Calculations on Sr2Ni2As2N in C2/m (+1% uniaxial strain along [001]) with DFT-HSE06 yield a computed VBM–CBM gap of 0.00 eV.
With DFT-PBEsol, we obtain for AlCo4W in F-43m, #216 (remark: without LO-TO splitting) a top zone-centre optical mode of 432 cm^-1.
With DFT-PBEsol, we obtain for Ni3Ca2P in R-3m, #166 a ΔHf of -0.46 eV atom⁻¹.
With rMS-RPBEl, we obtain for InPd2Sr in Pmma, #51 a density of states within about 0.2 eV of the Fermi energy of 0.406 states/eV per atom.